Simulation summary

## PbNa4O4 in P-1
HSE06 results
calculated energy band gap: 2.82 eV

## Ti12CdSr7O32 in Cm
HSE06 results
calculated energy band gap: 4.44 eV